First-principles data

crystal	space group	theory	remark	result
ScSiTe3	P-31m	HSE06+D3(BJ)	-	C13 15.07 GPa; C33 44.45 GPa; C44 18.30 GPa; Poisson's ratio (Voigt–Reuss–Hill average) 0.216
GaAl4Sb5	I-4m2	r2SCAN	-	C13 40.23 GPa; C33 85.58 GPa; C44 41.50 GPa; Poisson's ratio (Voigt–Reuss–Hill average) 0.253; calculated Vickers hardness (empirical relation) 4.978 GPa; isotropic aggregate VP 4.737 km s⁻¹
CsNaHgS2	I-4m2	vdW-DF-C09	-	C13 16.86 GPa; C33 37.59 GPa; C44 15.17 GPa; Poisson's ratio (Voigt–Reuss–Hill average) 0.248; isotropic aggregate VP 3.114 km s⁻¹; aggregate shear-wave velocity VS 1.802 km s⁻¹
Ga2SiTe	I-42d	PBEsol	-	C13 41.52 GPa; C33 88.88 GPa; C44 39.49 GPa; Poisson's ratio (Voigt–Reuss–Hill average) 0.266; isotropic aggregate VP 4.561 km s⁻¹; aggregate shear-wave velocity VS 2.575 km s⁻¹
Li2AlInSe4	I-4	HISS	-	C13 34.10 GPa; C33 56.55 GPa; C44 27.66 GPa; Poisson's ratio (Voigt–Reuss–Hill average) 0.297; isotropic aggregate VP 3.983 km s⁻¹; aggregate shear-wave velocity VS 2.141 km s⁻¹
SrN2	I4/mmm	r2SCAN	-	C13 19.51 GPa; C33 299.9 GPa; C44 21.38 GPa; Poisson's ratio (Voigt–Reuss–Hill average) 0.288; isotropic aggregate VP 5.558 km s⁻¹; aggregate shear-wave velocity VS 3.035 km s⁻¹
Cu3VS3Se	R3m	PBEsol	-	C13 33.70 GPa; C33 76.72 GPa; C44 34.23 GPa; Poisson's ratio (Voigt–Reuss–Hill average) 0.258; isotropic aggregate VP 4.332 km s⁻¹; aggregate shear-wave velocity VS 2.476 km s⁻¹
LuCuNO	P4/mmm	PBEsol	-	C13 98.35 GPa; C33 478.3 GPa; C44 78.91 GPa; Poisson's ratio (Voigt–Reuss–Hill average) 0.278; isotropic aggregate VP 5.578 km s⁻¹; aggregate shear-wave velocity VS 3.095 km s⁻¹
Y2CuAl	P4/mmm	PBEsol	-	C13 57.61 GPa; C33 107.5 GPa; C44 50.02 GPa; Drude plasma energy ħω_p averaged over directions 3.588 eV; bare in-plane plasma frequency ωp,ab 3.279 eV; Drude ħω_p (c-axis component) 4.137 eV
TaZn2Sb	I-4m2	PBEsol	-	C13 74.60 GPa; C33 259.2 GPa; C44 66.53 GPa; Drude plasma energy ħω_p averaged over directions 2.667 eV; bare in-plane plasma frequency ωp,ab 2.883 eV; Drude ħω_p (c-axis component) 2.171 eV
TiZn2Al	P4/mmm	PBEsol	-	C13 74.04 GPa; C33 196.9 GPa; C44 90.90 GPa; Poisson's ratio (Voigt–Reuss–Hill average) 0.222; isotropic aggregate VP 6.140 km s⁻¹; aggregate shear-wave velocity VS 3.669 km s⁻¹
Cs3AuBr2	I4/mmm	rev-vdW-DF2	-	C13 1.87 GPa; C33 29.90 GPa; C44 2.66 GPa; Poisson's ratio (Voigt–Reuss–Hill average) 0.289; isotropic aggregate VP 2.083 km s⁻¹; aggregate shear-wave velocity VS 1.135 km s⁻¹
RaNaSF	P4/nmm	PBEsol	-	C13 29.63 GPa; C33 55.18 GPa; C44 24.05 GPa; Poisson's ratio (Voigt–Reuss–Hill average) 0.279; isotropic aggregate VP 3.590 km s⁻¹; aggregate shear-wave velocity VS 1.988 km s⁻¹
ScInN2	P4/nmm	r2SCAN	-	C13 134.2 GPa; C33 322.5 GPa; C44 145.5 GPa; Poisson's ratio (Voigt–Reuss–Hill average) 0.236; isotropic aggregate VP 7.544 km s⁻¹; aggregate shear-wave velocity VS 4.436 km s⁻¹
Ir3Cu	P4/mmm	HISS	-	C13 223.5 GPa; C33 377.1 GPa; C44 201.7 GPa; Poisson's ratio (Voigt–Reuss–Hill average) 0.259; isotropic aggregate VP 5.238 km s⁻¹; aggregate shear-wave velocity VS 2.988 km s⁻¹
ScCdGa	P-6m2	HSE06	-	C13 42.90 GPa; C33 117.4 GPa; C44 53.56 GPa; Poisson's ratio (Voigt–Reuss–Hill average) 0.240; isotropic aggregate VP 4.754 km s⁻¹; aggregate shear-wave velocity VS 2.781 km s⁻¹
TiAuAl	I4mm	PBEsol	-	C13 121.3 GPa; C33 188.2 GPa; C44 90.50 GPa; Drude plasma energy ħω_p averaged over directions 4.159 eV; bare in-plane plasma frequency ωp,ab 4.096 eV; Drude ħω_p (c-axis component) 4.281 eV
NaYIn2I6	R3	PBEsol	-	C13 11.09 GPa; C33 14.10 GPa; C44 5.26 GPa; Poisson's ratio (Voigt–Reuss–Hill average) 0.383; isotropic aggregate VP 2.053 km s⁻¹; aggregate shear-wave velocity VS 0.894 km s⁻¹
MgBeZn2O4	P3m1	PBEsol	-	C13 108.3 GPa; C33 278.4 GPa; C44 40.90 GPa; Poisson's ratio (Voigt–Reuss–Hill average) 0.432
CaLaIr	P3m1	HSE06	-	C13 16.68 GPa; C33 30.86 GPa; C44 6.74 GPa; Poisson's ratio (Voigt–Reuss–Hill average) 0.325; isotropic aggregate VP 2.622 km s⁻¹; aggregate shear-wave velocity VS 1.336 km s⁻¹
MnCo2Zn4	R-3m	PBEsol	-	C13 54.41 GPa; C33 261.1 GPa; C44 44.18 GPa; maximum atom-resolved spin moment 2.901 μ_B; Poisson's ratio (Voigt–Reuss–Hill average) 0.341; isotropic aggregate VP 4.932 km s⁻¹
TaTi2Ru	P4/mmm	PBEsol	-	C13 134.1 GPa; C33 246.2 GPa; C44 89.32 GPa; Drude plasma energy ħω_p averaged over directions 5.385 eV; bare in-plane plasma frequency ωp,ab 5.988 eV; Drude ħω_p (c-axis component) 3.909 eV
Sr2MnO2F2	I4/mmm	PBEsol	not the ground state	C13 62.61 GPa; C33 143.7 GPa; C44 47.12 GPa; Poisson's ratio (Voigt–Reuss–Hill average) 0.263; isotropic aggregate VP 5.885 km s⁻¹; aggregate shear-wave velocity VS 3.336 km s⁻¹
Cd5ZnSSe5	R3	PBEsol	-	C13 38.67 GPa; C33 88.55 GPa; C44 14.52 GPa; Poisson's ratio (Voigt–Reuss–Hill average) 0.360; isotropic aggregate VP 3.753 km s⁻¹; aggregate shear-wave velocity VS 1.755 km s⁻¹
BaMgTe2	R3m	PBEsol	-	C13 23.48 GPa; C33 84.45 GPa; C44 22.84 GPa; Poisson's ratio (Voigt–Reuss–Hill average) 0.285; isotropic aggregate VP 3.505 km s⁻¹; aggregate shear-wave velocity VS 1.923 km s⁻¹
Y2RuAl	P4/mmm	PBEsol	-	C13 67.42 GPa; C33 100.3 GPa; C44 49.26 GPa; Drude plasma energy ħω_p averaged over directions 4.535 eV; bare in-plane plasma frequency ωp,ab 4.370 eV; Drude ħω_p (c-axis component) 4.849 eV
InSnSb	P3m1	PBEsol	-	C13 34.11 GPa; C33 59.61 GPa; C44 32.93 GPa; Poisson's ratio (Voigt–Reuss–Hill average) 0.265; isotropic aggregate VP 3.263 km s⁻¹; aggregate shear-wave velocity VS 1.844 km s⁻¹
SrAuP	P-6m2	HSE06	-	C13 30.29 GPa; C33 100.6 GPa; C44 29.52 GPa; Poisson's ratio (Voigt–Reuss–Hill average) 0.267; isotropic aggregate VP 3.998 km s⁻¹; aggregate shear-wave velocity VS 2.255 km s⁻¹
W2IrCo	P4/mmm	PBEsol	-	C13 229.7 GPa; C33 531.1 GPa; C44 211.2 GPa; Drude plasma energy ħω_p averaged over directions 6.260 eV; bare in-plane plasma frequency ωp,ab 6.762 eV; Drude ħω_p (c-axis component) 5.110 eV
B4PAs2Sb	R3m	PBEsol	-	C13 41.70 GPa; C33 330.8 GPa; C44 107.3 GPa; Poisson's ratio (Voigt–Reuss–Hill average) 0.159; calculated Vickers hardness (empirical relation) 17.90 GPa; isotropic aggregate VP 7.574 km s⁻¹
Ca3Se2Te	P-3m1	r2SCAN	-	C13 30.08 GPa; C33 82.01 GPa; C44 38.23 GPa; Poisson's ratio (Voigt–Reuss–Hill average) 0.223; isotropic aggregate VP 4.768 km s⁻¹; aggregate shear-wave velocity VS 2.848 km s⁻¹
Ba2CaSbBr2Cl	P4/mmm	PBEsol	-	C13 7.61 GPa; C33 82.45 GPa; C44 9.57 GPa; Poisson's ratio (Voigt–Reuss–Hill average) 0.260; isotropic aggregate VP 3.520 km s⁻¹; aggregate shear-wave velocity VS 2.004 km s⁻¹